Within r²SCAN, a BiCs4Dy2PrS8(10-1) slab (C2/m, no. 12) is found to have a surface formation energy of 0.73 J/m².